DFT results

titanium tantalum cobalt germanide Ti<sub>3</sub>TaCo<sub>4</sub>Ge<sub>4</sub> in Pmm2; HISS; electronic DOS in a window of about ±0.4 eV centered on the Fermi energy 0.430 states/eV per atom
strontium silver nitride (Sr8AgN4) in R-3m; DFT-PBEsol; electronic DOS in a window of about ±0.4 eV centered on the Fermi energy 0.278 states/eV per atom
intermetallic MoIr<sub>3</sub> in Cmcm, with the lattice vectors of MnIr<sub>3</sub>; HISS; electronic DOS in a window of about ±0.4 eV centered on the Fermi energy 0.400 states/eV per atom
strontium calcium cobalt sulfide Sr<sub>2</sub>CaCoS<sub>6</sub> in P2<sub>1</sub>/c, treated as non-magnetic; DFT-r2SCAN; electronic DOS in a window of about ±0.4 eV centered on the Fermi energy 0.639 states/eV per atom
intermetallic Fe<sub>8</sub>Co<sub>3</sub>Pt<sub>2</sub>Ni<sub>3</sub> in Amm2, under biaxial strain of -0.8% in the (100) plane; DFT-PBEsol; electronic DOS in a window of about ±0.4 eV centered on the Fermi energy 1.046 states/eV per atom; spin polarization near E<sub>F</sub> -33.16 %; maximum local spin moment 2.658 μ_B; total energy per atom referenced to zero strain 1.583 meV atom⁻¹; ⟨σ<sub>∥</sub>⟩ (tension positive) -3.008 GPa
gold zinc arsenide AuZnAs in P4/nmm; DFT-r2SCAN (remark: doubtful); electronic DOS in a window of about ±0.4 eV centered on the Fermi energy 0.378 states/eV per atom; energy relative to the ordered F-43m structure 57.01 meV atom⁻¹
C<sub>8</sub>H<sub>6</sub>N<sub>2</sub>O<sub>2</sub>Te<sub>4</sub> in P-1; optB88-vdW; electronic DOS in a window of about ±0.4 eV centered on the Fermi energy 0.098 states/eV per atom
lead niobium sulfide PbNb<sub>6</sub>S<sub>16</sub> in Amm2; SCAN+rVV10; electronic DOS in a window of about ±0.4 eV centered on the Fermi energy 0.292 states/eV per atom
Ta3Nb4Fe in P4/mmm, spins alternating (110) planes; DFT-PBEsol; electronic DOS in a window of about ±0.4 eV centered on the Fermi energy 1.105 states/eV per atom; maximum local spin moment 0.158 μ_B
barium titanium ruthenium oxide Ba<sub>4</sub>TiRu<sub>3</sub>O<sub>12</sub> in R-3m, P = 7.5 GPa; r2SCAN+SOC (remark: doubtful: the average over energy may be far from the value at the Fermi level itself, and can even change the other way); electronic DOS in a window of about ±0.4 eV centered on the Fermi energy 0.301 states/eV per atom
intermetallic Hf<sub>4</sub>NbFe<sub>5</sub> in P4/mmm, opposite spins on successive (100) layers; DFT-PBEsol; electronic DOS in a window of about ±0.4 eV centered on the Fermi energy 0.693 states/eV per atom; maximum local spin moment 0.696 μ_B; energy relative to the ferromagnetically initialized state 1.65 meV per Fe atom
ZrCoSi in Pnma, +2.4% biaxial strain in the (010) plane; AM05; electronic DOS in a window of about ±0.4 eV centered on the Fermi energy 0.744 states/eV per atom; total energy per atom referenced to zero strain 14.62 meV atom⁻¹; ⟨σ<sub>∥</sub>⟩ (tension positive) 6.471 GPa
Ca4Al4P4CN3 in I4mm, on the lattice of Ca4Fe4P4CN3; r2SCAN-L; electronic DOS in a window of about ±0.4 eV centered on the Fermi energy 0.286 states/eV per atom
Co<sub>4</sub>GeMo<sub>2</sub>PtSi<sub>4</sub> in I4mm; DFT-r2SCAN; electronic DOS in a window of about ±0.4 eV centered on the Fermi energy 0.525 states/eV per atom; spin polarization near E<sub>F</sub> 11.93 %; maximum local spin moment 0.867 μ_B
intermetallic Co<sub>3</sub>Pt<sub>4</sub>Cu<sub>5</sub> in P3m1, uniaxial [11-20] strain of +1.5%, laterally clamped; DFT-PBEsol; electronic DOS in a window of about ±0.4 eV centered on the Fermi energy 0.766 states/eV per atom; spin polarization near E<sub>F</sub> -33.50 %; maximum local spin moment 1.848 μ_B; total energy per atom referenced to zero strain 3.235 meV atom⁻¹; σ (uniaxial, tension positive) 5.244 GPa
intermetallic Ca<sub>4</sub>Co<sub>3</sub>Ir<sub>3</sub>Pb<sub>2</sub> in R-3m; PBEsol+SOC; electronic DOS in a window of about ±0.4 eV centered on the Fermi energy 1.025 states/eV per atom; maximum local spin moment 1.453 μ_B; maximum on-site orbital magnetic moment (absolute value) 0.167 μ_B